{"formula": "Rh", "sg": "#225", "case": "Pd–vacancy pair (Vac_Rh–Pd_Rh), ground-state configuration along the migration path", "xc": "DFT (r2SCAN)", "remark": "a rival form or path lies close; the same calculation in PBEsol missed its lab check", "lowest eigenvalue of the elastic dipole tensor (positive for lattice expansion) [eV]": -6.9, "median of the three elastic dipole tensor eigenvalues (positive when the crystal tends to expand) [eV]": -6.7, "elastic dipole tensor, max. principal value (> 0 for expansion) [eV]": -6.3}
{"formula": "In-site Hf with added H close to the a-HfO2/a-In2O3 interface", "case": "3.0 Å from interface 1 on the amorphous In2O3 side", "xc": "TASK", "remark": "one site in one model; shallow levels aren't counted; includes a wider rearrangement of the stack", "preferred charge state for a Fermi level at the valence band top of amorphous In2O3 [e]": 4, "equilibrium charge state at EF = EC in a-In2O3 [e]": 2}
{"formula": "+2 charge state of the peroxide created when holes self-trap in amorphous InGaZnO4 with its density lowered to 4.75 g/cm³", "case": "on atoms within a few Å of an O site at the top of the valence band, originally bonded to Ga at 1.85 Å, Zn at 1.99 Å, In at 2.07 Å, Fermi level at the conduction band minimum, against the perfect film", "xc": "DD-PBE0", "remark": "a learned potential made the glass; not checked against measurements, and a related check on crystals missed; one site in one model", "defect formation energy, q = +2 [eV]": 5.05}
{"formula": "amorphous In-Ga-Zn-O (In:Ga:Zn = 2:1:3)", "case": "Zn atom (bonded to 4 O at 1.92 to 2.04 Å), defect-free, melt-quenched sample 1", "xc": "DFT (r2SCAN)", "remark": "such values missed their lab check; a learned potential made the glass", "C_Q (e²qQ/h) of ⁶⁷Zn [MHz]": 30.0, "electric-field-gradient (EFG) asymmetry η": 0.24}
{"formula": "otherwise adsorbate-free Al0.25Ga0.75N(10-10) surface", "case": "reaction H* + H* → H2(g) (recombinative desorption) at two bonded surface atoms (Ga-H and N-H), lateral cell area of 1.29 nm²", "xc": "transition-state theory on r2SCAN+rVV10", "remark": "this method missed its lab check on barriers; one random arrangement of the alloy", "log10 k (k in s⁻¹) at 700 °C": 1.1, "log10 k (k in s⁻¹) at 900 °C": 3.2, "log10 k (k in s⁻¹) at 1100 °C": 4.7}
{"formula": "aqueous conversion of [NbO(O2)(OH)(H2O)3] (distorted pentagonal bipyramidal, singlet, ligand bound by 2 O) to [Nb(O2)(OH)3(H2O)] (trigonal prismatic, singlet, ligand bound by 2 O)", "case": "balanced by liquid water; ligand, in any protonation state: peroxide", "xc": "ωB97M-V/SMD//B3LYP-D4 with no outer waters", "remark": "not checked against measurements", "standard free energy change ΔG° at 25 °C [kJ mol⁻¹]": -6.0}
{"formula": "Si dangling bond with back-bonds to two Si and one O near the interface between SiO2 and Si0.75Ge0.25(001) pseudomorphic to Si", "case": "0.7 Å into the Si0.75Ge0.25 from interface 2, total charge +1, reaction: Si-H → bare Si + H in a nearby bond", "xc": "hybrid DFT (HSE06)", "remark": "one path at one site in one model; this method missed its lab check", "back-reaction barrier, Eb,rev [eV]": 0.74}
{"formula": "In-Ga-O in the amorphous phase (In:Ga at. ratio 1:1)", "case": "O atom (neighbours Ga at 1.89 Å (which has 5 O), Ga at 1.92 Å (4 O), In at 2.26 Å (6 O), In at 2.26 Å (5 O)), defect-free quenched configuration #4, spectral broadening 1 eV, measured ZnO peak used as the energy calibration standard", "xc": "r2SCAN with a full core hole", "remark": "such values missed their lab check; a learned potential made the glass", "O K-edge absorption onset at a cross section of 0.25 Mb [eV]": 532.49, "O K-edge absorption centroid position in the 528–548 eV window [eV]": 538.56, "photon energy of the 1st of 3 absorption maxima at the oxygen K edge [eV]": 533.5, "O K-edge absorption peak energy (2nd of 3 peaks) [eV]": 535.1, "energy position of peak 3 of 3 in the O K-edge absorption spectrum [eV]": 537.3}
{"formula": "intralayer interstitial Te in free-standing monolayer WTe2 (2H phase)", "xc": "r2SCAN+rVV10 + SOC", "remark": "an unsure charge correction; such values missed their lab check", "ε(-/2-) − Ev [eV]": 1.43, "Ec − ε(-/2-) [eV]": -0.57, "Fermi-level position of the -1/-2 charge-state transition, with the vacuum level as zero [eV]": -3.16}
{"formula": "iPrOH adsorbed on amorphous SiO2 with 4.1 OH per nm²", "case": "molecularly adsorbed at 0.69 per nm²", "xc": "rev-vdW-DF2//r2SCAN+rVV10", "remark": "the same calculation in r2SCAN+rVV10 missed its lab check; one small patch, and a learned potential made the glass; the surface is metastable, as it has a lower form", "adsorption energy (negative if bound) [eV]": -1.05}
{"formula": "CH2CO_ads on tungsten (110)", "xc": "detailed balance with unit sticking on r2SCAN+rVV10//rev-vdW-DF2", "remark": "the same calculation in rev-vdW-DF2 missed its lab check on binding energies", "log10 of the desorption rate constant in s⁻¹ at 200 °C": -16.6, "log10 of the desorption rate constant in s⁻¹ at 300 °C": -10.6, "log10 of the desorption rate constant in s⁻¹ at 400 °C": -6.4}
{"formula": "Si4O5N2 on Si(001)", "case": "added F atom (bonded to 1 Si at 1.64 Å; 0.9 Å into the Si from the interface) at a Si dangling bond (backed by three Si, a centre of the Pb family) with added F (charge 0; 0.9 Å into the Si from the interface) in a stack", "xc": "HSE06 ΔSCF", "remark": "atoms' shifts narrowly missed their lab check; one small model of the interface", "XPS binding energy of F 1s from the silicon valence-band edge, calibrated to a single measured peak [eV]": 684.83}
{"formula": "CH3I on Co/Si-terminated CoSi2(110)", "xc": "optB88-vdW//rev-vdW-DF2", "remark": "the same calculation in rev-vdW-DF2 missed its lab check", "adsorption energy E_ads (negative = bound) [eV]": -0.86, "formation energy w.r.t. CH4(g) + HI(g) + H2(g) [eV]": -0.23}
{"formula": "Si(111), with one H on each top Si atom", "case": "reaction Si-H* + ZrCl4 → Si-ZrCl3* + HCl (ligand exchange on a hydrogen-ended surface), 1.15 nm² cell", "xc": "transition-state theory on HSE06-D3(BJ)//r2SCAN+rVV10", "remark": "not checked against measurements", "log10 of the gas-surface reaction rate per available site (s⁻¹) at a reactant partial pressure of 1 Torr and 100 °C": -16.6, "log10 of the gas-surface reaction rate per available site (s⁻¹) at a reactant partial pressure of 1 Torr and 200 °C": -12.8, "log10 of the gas-surface reaction rate per available site (s⁻¹) at a reactant partial pressure of 1 Torr and 300 °C": -10.3, "log10 of the gas-surface reaction rate per available site (s⁻¹) at a reactant partial pressure of 1 Torr and 400 °C": -8.5, "log10 of the rate constant (s⁻¹) for reaction from the adsorbed state at 100 °C": -12.6, "log10 of the rate constant (s⁻¹) for reaction from the adsorbed state at 200 °C": -7.3}
{"formula": "the gas-phase reaction HfI4 + Si(NH2)3 → HfI3 + SiI(NH2)3", "case": "second reactant: a molecular model of a K centre, which is a threefold Si with an unpaired electron; surface modeled: silicon nitride", "xc": "transition-state theory with Eckart tunneling on PW6B95-D3(BJ)//ωB97X-D3(BJ)", "remark": "not checked against measurements; in ωB97M-V at 300 °C it's limited by collisions, so only an upper bound; the pair has a much lower bound form, so the molecule may stay on the site instead; another of the model's groups binds in the highest saddle, which may lie too low; overstated, as the saddle lies below the reactants; the pair may be trapped as a complex; strong spin-orbit coupling is left out", "log₁₀ of the rate coefficient in cm³ molecule⁻¹ s⁻¹ at 100 °C in the high-pressure limit": -11.0, "log₁₀ of the rate coefficient in cm³ molecule⁻¹ s⁻¹ at 200 °C in the high-pressure limit": -10.5, "log₁₀ of the rate coefficient in cm³ molecule⁻¹ s⁻¹ at 300 °C in the high-pressure limit": -10.2, "log₁₀ of the rate coefficient in cm³ molecule⁻¹ s⁻¹ at 400 °C in the high-pressure limit": -10.0}
{"formula": "clean Ru(0001) surface", "case": "band of the O-H stretch of OH bonded to three Ru (one mode per cell) at the reacting site after the step H2O → OH* + H* (H2O dissociates at a bond to H), A_cell = 1.0 nm²", "xc": "r2SCAN+rVV10", "remark": "such values missed their lab check in r2SCAN+rVV10; the product may have lower forms", "harmonic vibrational wavenumber ν̃ [cm-1]": 3760, "anharmonic wavenumber estimated from a Morse potential [cm-1]": 3559, "ω_harm (D in place of H) [cm-1]": 2739}